First-principles data

formula & space group & case & functional & remark & interaction energy of the pair (negative for attraction) [eV] \\
\hline
lithium lead niobium oxide (Li₅PbNb₂O₈) & #3 & middle dopant pair & DFT-PBEsol & doubtful: the cell, or its vacuum, may be too small for this result & -0.985 \\